Relaxed structures from a DFT study of C on N's site at the threading screw (c-type) dislocation in AlN (P63mc)

They can include metastable forms and reference structures, such as a clean host or a free molecule. Learned potentials proposed many of the starting structures, and made any amorphous part.

The defect in the dipole's cell (Al336CN335, charge -1), relaxed in r2SCAN:
672
Lattice="17.0646 -18.8737 2.4891 20.2065 18.8737 -2.4891 0 0 9.9566" pbc="T T T"
N 26.643 11.692 -1.418
N 17.379 11.664 -1.321
N 15.836 14.317 -1.304
N 20.457 11.694 -1.201
N 23.55 11.702 -1.234
N 18.899 14.407 -1.094
Al 14.232 9.88 -1.013
N 21.999 14.409 -1.046
Al 26.67 9.888 -0.876
Al 15.804 7.215 -0.818
Al 25.112 7.202 -0.752
Al 17.354 9.878 -0.758
Al 15.793 12.535 -0.813
N 20.428 17.113 -0.793
Al 20.452 9.89 -0.65
Al 23.558 9.896 -0.691
Al 25.115 12.585 -0.674
Al 17.353 4.499 -0.554
Al 18.904 7.186 -0.644
Al 22.009 7.193 -0.622
Al 18.893 12.588 -0.617
Al 22.002 12.59 -0.571
Al 20.459 4.494 -0.468
Al 23.572 4.496 -0.528
Al 17.316 15.277 -0.508
Al 20.436 15.282 -0.386
Al 18.913 1.805 -0.232
Al 22.025 1.804 -0.229
N 4.907 4.509 -0.104
N 31.077 1.804 0.04
Al 1.781 0.887 0.09
Al 4.885 0.886 0.093
Al 35.927 0.882 0.13
N 7.976 4.614 0.102
Al 14.131 -0.924 0.202
N 9.33 2.072 0.175
N 32.814 4.508 0.2
Al 26.567 -0.942 0.276
Al 7.931 0.931 0.255
Al 32.727 0.886 0.251
N 9.598 7.205 0.41
Al 15.779 -3.58 0.497
Al 25.093 -3.589 0.528
Al 6.446 3.598 0.485
N 11.071 -4.495 0.603
Al 29.626 -1.446 0.555
N 11.157 4.497 0.595
N 11.159 9.892 0.556
N 29.758 -4.531 0.694
Al 11.06 1.5 0.675
N 29.693 4.527 0.658
Al 12.674 -3.526 0.826
Al 7.978 6.35 0.814
N 12.71 7.197 0.768
Al 26.61 -6.343 0.908
Al 31.286 3.536 0.884
Al 9.443 3.769 0.887
N 28.184 7.21 0.873
N 14.26 9.891 0.888
Al 28.075 -3.743 0.971
N 31.434 -1.964 1.026
N 12.874 1.955 1.044
N 26.632 9.889 1.024
N 7.977 -4.479 1.058
N 14.284 4.547 1.102
N 26.588 4.537 1.1
N 15.819 7.202 1.082
N 25.07 7.211 1.143
N 17.364 9.891 1.14
N 15.81 12.589 1.081
Al 11.135 -6.28 1.18
N 9.559 -1.735 1.224
N 28.104 1.863 1.235
Al 11.118 6.3 1.174
N 20.449 9.897 1.25
N 23.537 9.907 1.209
N 25.089 12.604 1.228
Al 9.575 -8.984 1.317
Al 29.737 -6.308 1.285
N 4.896 -4.469 1.348
N 17.35 4.468 1.346
Al 29.778 6.296 1.273
N 18.903 7.178 1.255
N 21.991 7.19 1.279
Al 12.675 8.994 1.327
N 18.904 12.608 1.282
N 21.994 12.609 1.328
N 20.445 4.471 1.433
N 23.536 4.486 1.373
N 17.347 15.316 1.383
Al 9.565 -3.616 1.515
N 6.421 -1.77 1.531
N 25.067 1.788 1.548
Al 28.222 8.993 1.463
Al 14.224 11.687 1.486
N 20.442 15.308 1.512
Al 8.017 -6.295 1.552
Al 31.307 -3.656 1.609
N 34.35 -1.742 1.645
N 15.777 1.744 1.581
Al 12.706 3.676 1.563
Al 28.176 3.697 1.566
Al 14.238 6.339 1.581
Al 26.649 6.328 1.632
Al 15.789 9.001 1.628
N 3.336 -1.764 1.671
N 18.889 1.764 1.67
N 21.995 1.769 1.673
Al 25.1 8.999 1.716
Al 26.651 11.66 1.665
Al 15.764 14.386 1.74
Al 17.338 6.292 1.816
Al 18.896 8.985 1.804
Al 21.999 8.993 1.835
Al 17.341 11.684 1.755
Al 23.549 11.692 1.844
Al 6.463 -3.605 1.918
Al 15.778 3.602 1.918
Al 25.106 3.618 1.947
Al 20.448 6.29 1.912
Al 23.552 6.3 1.856
Al 20.442 11.691 1.875
N 17.315 -0.933 1.993
N 20.438 -0.927 1.981
N 23.541 -0.929 2.013
N 1.783 0.928 1.99
N 4.89 0.933 1.998
Al 29.456 0.937 1.985
N 35.93 0.934 2.024
Al 18.873 14.39 1.983
Al 21.991 14.386 2.03
Al 3.347 -3.595 2.078
N 14.106 -0.977 2.123
N 26.575 -0.918 2.128
N 7.937 0.944 2.119
Al 18.891 3.596 2.075
Al 22.002 3.599 2.084
Al 7.874 -0.883 2.228
N 29.491 -0.774 2.184
Al 10.668 -0.717 2.206
Al 14.145 0.943 2.19
Al 26.566 0.909 2.22
N 32.724 0.976 2.168
N 18.858 -14.375 2.333
N 18.884 -3.612 2.262
N 22.002 -3.612 2.28
Al 32.658 -0.966 2.261
Al 4.879 -0.908 2.338
Al 17.328 0.907 2.337
Al 23.551 0.913 2.349
Al 20.411 17.076 2.275
N 15.731 -14.375 2.422
N 20.439 -6.294 2.444
N 15.763 -3.618 2.392
N 25.118 -3.61 2.434
Al 1.775 -0.907 2.377
Al 35.911 -0.909 2.373
Al 20.446 0.907 2.366
N 10.967 0.999 2.435
N 6.466 3.623 2.391
N 17.311 -11.687 2.515
N 20.424 -11.677 2.488
N 18.877 -8.988 2.523
N 17.326 -6.299 2.495
N 23.558 -6.296 2.544
N 23.523 -11.643 2.611
N 15.768 -9 2.633
N 21.986 -8.974 2.559
N 14.195 -11.675 2.689
N 25.108 -8.985 2.746
N 14.215 -6.335 2.693
N 12.645 -3.678 2.732
Al 15.754 -1.769 2.731
Al 18.886 -1.782 2.666
Al 22.001 -1.78 2.681
Al 3.336 1.783 2.676
N 9.548 3.695 2.747
N 8.023 6.326 2.714
N 26.669 -6.293 2.81
N 28.212 -3.585 2.848
Al 25.104 -1.769 2.801
Al 6.423 1.787 2.778
Al 34.365 1.759 2.773
N 31.292 3.714 2.777
Al 17.302 -15.296 2.874
Al 20.41 -15.294 2.857
N 12.645 -8.984 2.885
Al 20.447 -4.475 2.916
Al 14.19 -15.302 3.037
Al 18.871 -12.597 3.034
N 11.076 -11.667 2.989
Al 17.341 -4.478 2.969
Al 23.558 -4.472 3.005
Al 4.899 4.487 2.971
Al 15.766 -12.599 3.133
Al 21.968 -12.584 3.084
Al 17.335 -9.899 3.145
Al 20.431 -9.884 3.111
Al 18.891 -7.182 3.074
Al 21.99 -7.171 3.103
N 11.088 -6.294 3.081
Al 28.266 -1.699 3.075
Al 9.487 1.85 3.052
N 11.158 6.272 3.075
Al 23.522 -9.863 3.23
N 9.536 -8.978 3.215
Al 15.797 -7.204 3.195
N 29.782 -6.271 3.184
Al 14.251 -4.535 3.178
Al 7.972 4.523 3.232
Al 32.887 4.542 3.25
N 29.738 6.318 3.173
N 12.713 8.963 3.228
Al 14.23 -9.891 3.324
Al 25.091 -7.178 3.289
Al 26.647 -4.468 3.302
Al 12.733 -1.954 3.316
Al 12.663 -12.589 3.373
N 9.424 -3.72 3.384
Al 31.392 1.978 3.355
N 28.064 3.785 3.431
N 28.193 9.005 3.363
N 14.285 11.647 3.384
Al 26.638 -9.875 3.484
Al 12.684 -7.197 3.478
N 7.957 -6.322 3.453
N 31.326 -3.515 3.517
N 12.674 3.521 3.461
N 14.253 6.265 3.476
N 26.601 6.358 3.532
Al 9.566 7.192 3.48
N 15.818 8.962 3.526
Al 11.124 -9.889 3.62
Al 28.198 -7.179 3.599
N 25.078 9.011 3.616
Al 11.129 9.886 3.634
N 17.385 11.66 3.65
N 26.635 11.681 3.566
N 15.881 14.34 3.628
Al 11.105 -4.506 3.668
N 29.626 1.455 3.7
Al 11.074 4.493 3.691
Al 29.756 4.516 3.738
N 17.354 6.261 3.715
N 18.914 8.967 3.702
N 21.999 8.988 3.736
N 23.547 11.708 3.744
Al 9.569 -7.201 3.837
Al 29.736 -4.467 3.777
N 6.425 -3.572 3.827
N 10.966 -1.375 3.801
N 15.793 3.558 3.809
N 20.45 6.27 3.812
N 23.534 6.287 3.759
N 20.46 11.691 3.776
N 25.072 3.593 3.857
Al 12.665 7.184 3.857
Al 28.217 7.212 3.942
N 18.919 14.395 3.885
N 22.008 14.41 3.932
N 3.333 -3.567 3.977
N 18.893 3.568 3.973
N 21.988 3.571 3.984
Al 14.236 9.868 3.97
N 7.898 -0.867 4.075
N 14.139 0.864 4.105
N 26.567 0.901 4.068
Al 26.662 9.885 4.107
Al 15.811 12.547 4.145
Al 7.965 -4.589 4.173
Al 9.285 -2.051 4.21
N 4.87 -0.875 4.238
N 32.693 -0.865 4.183
N 17.322 0.874 4.23
N 23.54 0.879 4.25
Al 27.963 2.076 4.182
Al 14.205 4.483 4.156
Al 26.604 4.611 4.23
Al 15.783 7.182 4.16
Al 25.087 7.231 4.23
Al 17.348 9.87 4.216
N 20.46 17.112 4.179
N 1.775 -0.876 4.276
N 35.919 -0.871 4.264
N 20.442 0.877 4.265
Al 12.481 1.768 4.268
Al 18.892 7.181 4.332
Al 20.448 9.888 4.327
Al 23.549 9.905 4.289
Al 25.115 12.589 4.304
Al 4.894 -4.496 4.426
Al 17.323 4.487 4.422
Al 21.996 7.196 4.357
Al 18.899 12.58 4.361
Al 22.002 12.592 4.407
Al 31.044 -1.835 4.524
Al 20.443 4.493 4.51
Al 23.544 4.506 4.452
Al 17.353 15.272 4.466
N 15.821 -1.824 4.627
N 18.916 -1.81 4.565
N 22.046 -1.807 4.582
N 3.368 1.81 4.577
Al 15.723 1.799 4.602
Al 20.451 15.282 4.588
Al 6.422 -1.805 4.666
N 25.232 -1.795 4.704
Al 34.304 -1.79 4.66
N 6.507 1.808 4.679
Al 18.88 1.802 4.739
Al 25.098 1.814 4.678
N 34.433 1.821 4.669
N 17.304 -15.26 4.774
N 20.419 -15.26 4.758
N 20.467 -4.494 4.817
Al 3.329 -1.802 4.754
Al 22 1.803 4.754
N 14.184 -15.255 4.932
N 18.876 -12.577 4.935
N 17.348 -4.505 4.869
N 23.607 -4.488 4.91
N 9.688 1.854 4.909
N 4.931 4.498 4.874
N 15.759 -12.573 5.033
N 21.986 -12.568 4.985
N 17.334 -9.894 5.046
N 20.442 -9.88 5.013
N 18.897 -7.191 4.975
N 22.014 -7.18 5.005
N 23.551 -9.869 5.129
N 15.797 -7.223 5.094
N 14.277 -4.609 5.075
N 12.921 -2.069 5.149
C 28.846 -1.652 5.125
Al 17.368 -0.885 5.064
Al 20.476 -0.886 5.056
Al 23.618 -0.881 5.088
Al 1.803 0.886 5.068
Al 4.921 0.883 5.082
Al 35.973 0.882 5.103
N 8.052 4.512 5.123
Al 17.288 -17.094 5.177
N 14.214 -9.872 5.223
N 25.134 -7.189 5.186
N 26.758 -4.483 5.193
Al 14.32 -0.929 5.228
Al 26.879 -0.881 5.189
Al 8.117 0.924 5.184
N 31.556 2.075 5.172
N 32.894 4.612 5.15
N 12.653 -12.528 5.265
Al 18.911 -3.578 5.34
Al 32.927 0.913 5.282
Al 18.863 -14.396 5.41
N 26.672 -9.891 5.382
N 12.655 -7.197 5.38
Al 22.027 -3.575 5.356
N 9.61 7.186 5.378
Al 15.758 -14.399 5.499
N 11.094 -9.876 5.52
N 28.251 -7.21 5.497
Al 20.451 -6.272 5.521
Al 15.808 -3.595 5.458
Al 25.16 -3.563 5.526
Al 6.47 3.579 5.479
N 11.159 9.866 5.533
Al 17.329 -11.698 5.592
Al 20.425 -11.686 5.565
Al 18.889 -8.984 5.599
Al 21.985 -8.97 5.639
Al 17.352 -6.285 5.568
Al 23.561 -6.267 5.624
N 11.094 -4.492 5.568
Al 29.835 1.403 5.591
N 11.178 4.493 5.585
N 29.739 4.523 5.64
Al 23.514 -11.666 5.697
Al 15.8 -9.001 5.713
N 9.541 -7.189 5.738
N 29.89 -4.555 5.676
Al 11.19 -1.498 5.651
Al 14.234 -11.672 5.764
Al 25.092 -8.977 5.821
Al 14.276 -6.345 5.785
Al 9.575 3.525 5.808
Al 8.016 6.291 5.784
N 12.707 7.178 5.754
N 28.188 7.221 5.844
Al 26.671 -6.273 5.874
Al 12.809 -3.766 5.86
Al 28.333 -3.54 5.917
Al 31.425 3.734 5.938
N 14.267 9.861 5.868
Al 12.682 -8.989 5.963
N 9.376 -1.952 6.022
N 28.038 1.958 6.007
N 14.272 4.478 6.038
N 26.644 9.91 6.006
N 15.855 12.519 6.045
Al 11.126 -11.672 6.075
Al 11.134 -6.294 6.145
N 7.966 -4.542 6.078
N 26.612 4.562 6.131
N 15.816 7.175 6.056
N 25.078 7.221 6.13
N 17.375 9.861 6.115
N 12.691 1.735 6.203
Al 11.114 6.278 6.164
Al 29.779 6.308 6.238
N 18.908 7.17 6.233
N 20.456 9.892 6.229
N 23.543 9.912 6.189
N 25.102 12.615 6.204
Al 9.576 -8.984 6.293
Al 29.764 -6.312 6.281
N 4.898 -4.462 6.326
N 17.352 4.468 6.324
N 21.998 7.187 6.258
Al 12.677 8.976 6.306
N 18.918 12.594 6.263
N 22.005 12.609 6.307
N 31.494 -1.841 6.396
N 20.453 4.469 6.412
N 23.548 4.477 6.353
Al 28.229 9.003 6.441
N 17.374 15.296 6.377
Al 9.544 -3.673 6.539
N 15.826 1.77 6.506
Al 12.684 3.616 6.495
Al 14.234 6.293 6.535
Al 14.244 11.655 6.454
N 20.463 15.307 6.488
Al 8.012 -6.333 6.554
Al 31.379 -3.686 6.622
N 34.462 -1.77 6.563
N 6.472 -1.741 6.563
N 25.132 1.749 6.578
N 18.909 1.766 6.641
Al 28.2 3.664 6.559
Al 26.66 6.347 6.627
Al 15.793 8.977 6.602
Al 26.675 11.693 6.643
N 3.359 -1.76 6.655
N 22.015 1.766 6.656
Al 25.109 9.011 6.698
Al 17.366 11.644 6.735
Al 17.342 6.288 6.795
Al 23.561 6.296 6.834
Al 18.906 8.973 6.783
Al 22.007 8.991 6.814
Al 23.563 11.698 6.822
Al 15.847 14.268 6.757
Al 6.471 -3.599 6.897
Al 29.998 -0.899 6.918
Al 15.785 3.605 6.895
Al 25.125 3.602 6.925
Al 20.454 6.286 6.891
Al 20.456 11.685 6.855
N 17.361 -0.933 6.97
N 20.467 -0.927 6.957
N 23.588 -0.936 6.981
N 1.813 0.93 6.969
N 4.935 0.935 6.977
N 35.982 0.935 7.009
Al 18.899 3.597 7.049
Al 18.903 14.378 6.962
Al 22.009 14.386 7.009
N 17.315 -17.061 7.076
Al 3.356 -3.592 7.059
N 26.781 -1 7.104
N 14.314 -0.943 7.093
N 32.941 0.941 7.142
N 8.143 0.978 7.104
Al 22.012 3.596 7.065
N 18.9 -3.613 7.241
Al 8.104 -0.942 7.17
Al 11.578 0.72 7.182
Al 14.373 0.883 7.204
Al 26.775 0.933 7.176
N 18.873 -14.376 7.311
N 22.016 -3.615 7.256
Al 4.92 -0.905 7.321
Al 32.963 -0.896 7.255
Al 17.367 0.908 7.311
Al 20.466 0.907 7.343
Al 23.584 0.906 7.325
N 29.965 0.862 7.316
Al 20.452 17.073 7.263
N 15.757 -14.366 7.399
N 20.446 -6.298 7.422
N 15.787 -3.621 7.364
N 25.138 -3.628 7.418
N 11.285 -0.997 7.41
Al 1.802 -0.905 7.356
Al 35.971 -0.908 7.352
N 6.487 3.618 7.375
N 17.322 -11.683 7.493
N 20.435 -11.683 7.467
N 18.883 -8.99 7.501
N 21.993 -8.986 7.538
N 17.336 -6.301 7.47
N 23.561 -6.303 7.524
N 23.545 -11.679 7.594
N 15.778 -8.989 7.613
Al 18.913 -1.782 7.647
N 14.22 -11.642 7.664
N 25.107 -9.008 7.718
N 14.231 -6.321 7.686
N 12.703 -3.693 7.72
Al 22.023 -1.782 7.653
Al 25.145 -1.769 7.733
Al 3.365 1.784 7.651
Al 6.495 1.769 7.714
N 9.605 3.678 7.714
N 8.034 6.333 7.676
Al 20.426 -15.296 7.835
N 26.665 -6.356 7.764
N 28.243 -3.757 7.786
Al 15.827 -1.786 7.751
Al 34.431 1.781 7.795
N 31.318 3.64 7.807
Al 17.318 -15.296 7.852
N 12.65 -8.973 7.863
Al 17.354 -4.484 7.944
Al 20.456 -4.478 7.894
Al 14.216 -15.289 7.998
Al 18.879 -12.598 8.013
N 11.091 -11.65 7.978
N 11.093 -6.269 8.047
Al 23.561 -4.478 7.985
Al 12.764 -1.848 8.026
Al 4.911 4.479 7.952
Al 15.777 -12.591 8.108
Al 21.978 -12.596 8.065
Al 17.34 -9.896 8.125
Al 20.435 -9.889 8.09
Al 18.896 -7.185 8.052
Al 21.993 -7.179 8.082
Al 31.317 1.754 8.065
N 11.161 6.292 8.066
N 29.737 6.285 8.139
Al 23.529 -9.889 8.206
N 9.541 -8.959 8.194
Al 15.807 -7.198 8.183
N 29.789 -6.339 8.178
Al 26.639 -4.555 8.241
Al 14.28 -4.519 8.206
Al 7.999 4.535 8.162
N 12.712 8.974 8.206
Al 14.24 -9.872 8.305
Al 25.085 -7.208 8.259
Al 28.13 -2.003 8.296
Al 9.516 1.955 8.299
Al 32.894 4.494 8.266
N 28.197 8.991 8.341
Al 12.701 -12.535 8.362
N 7.998 -6.263 8.449
N 9.576 -3.519 8.438
N 12.824 3.719 8.365
N 14.292 6.321 8.436
N 14.268 11.66 8.355
Al 26.636 -9.897 8.459
Al 12.687 -7.185 8.451
N 31.442 -3.796 8.475
N 28.195 3.541 8.465
N 26.643 6.296 8.521
Al 9.566 7.193 8.463
N 15.824 8.985 8.503
Al 11.127 -9.874 8.601
Al 28.19 -7.212 8.581
N 25.093 8.995 8.595
Al 11.123 9.877 8.613
Al 11.177 -4.49 8.665
N 29.862 -1.413 8.673
Al 11.145 4.506 8.651
Al 29.802 4.489 8.722
N 17.366 6.272 8.697
N 23.549 6.277 8.733
N 18.918 8.971 8.683
N 22.004 8.985 8.714
Al 9.586 -7.181 8.828
Al 29.763 -4.543 8.753
N 6.456 -3.556 8.788
N 11.282 1.373 8.78
N 15.823 3.572 8.805
N 25.098 3.568 8.817
N 20.459 6.27 8.791
Al 12.681 7.199 8.823
N 18.913 3.57 8.949
Al 28.232 7.195 8.931
N 3.354 -3.566 8.958
N 22.006 3.572 8.963
Al 8.045 -4.481 9.132
Al 31.533 -2.048 9.148
N 8.111 -0.863 9.086
N 32.947 -0.859 9.107
N 14.349 0.867 9.051
N 26.727 0.852 9.092
Al 9.77 -1.766 9.247
N 4.926 -0.872 9.214
N 17.375 0.875 9.21
N 20.463 0.878 9.242
N 23.57 0.873 9.219
Al 12.963 2.05 9.188
Al 26.673 4.509 9.175
Al 14.284 4.589 9.154
N 1.805 -0.876 9.256
N 35.975 -0.877 9.256
Al 28.309 1.826 9.312
Al 4.925 -4.485 9.402
N 18.878 -1.81 9.548
Al 6.527 -1.797 9.583
N 21.988 -1.813 9.553
N 25.06 -1.829 9.626
N 3.339 1.813 9.551
N 6.431 1.826 9.61
Al 15.824 1.806 9.642
Al 25.163 1.802 9.605
N 20.432 -15.259 9.735
Al 3.368 -1.8 9.726
N 15.741 -1.809 9.653
Al 34.407 -1.801 9.701
N 34.335 1.81 9.7
N 17.317 -15.257 9.753
N 17.318 -4.498 9.848
N 20.44 -4.497 9.795
N 14.205 -15.252 9.904
N 18.876 -12.574 9.913
N 23.553 -4.509 9.885
N 12.561 -1.855 9.883
N 15.761 -12.569 10.009
N 21.987 -12.576 9.965
N 17.324 -9.885 10.026
N 20.435 -9.883 9.991
N 18.882 -7.189 9.954
N 21.994 -7.189 9.982
Al 20.441 -0.885 10.036
N 23.539 -9.883 10.104
N 15.77 -7.196 10.08
N 26.611 -4.627 10.14
N 14.197 -4.513 10.097
N 27.914 -2.118 10.107
Al 17.326 -0.882 10.054
Al 23.533 -0.883 10.065
Al 17.318 -17.089 10.159
N 14.207 -9.875 10.205
N 25.093 -7.234 10.16
N 12.654 -12.56 10.262
Al 18.888 -3.578 10.319
Al 21.994 -3.578 10.335
Al 18.872 -14.394 10.388
N 26.664 -9.898 10.362
N 12.64 -7.191 10.35
Al 15.767 -14.392 10.474
Al 20.425 -11.688 10.543
N 11.091 -9.882 10.5
N 28.219 -7.225 10.483
Al 20.438 -6.274 10.5
Al 17.327 -11.692 10.57
Al 18.883 -8.983 10.578
Al 21.978 -8.975 10.615
Al 17.337 -6.278 10.552
Al 23.539 -6.282 10.599
Al 14.231 -11.68 10.748
Al 23.516 -11.674 10.668
Al 15.787 -8.988 10.693
N 9.543 -7.184 10.725
Al 25.075 -9 10.8
Al 14.234 -6.293 10.758
Al 12.677 -8.984 10.941
Al 11.122 -11.685 11.048
N 17.283 -17.062 12.061
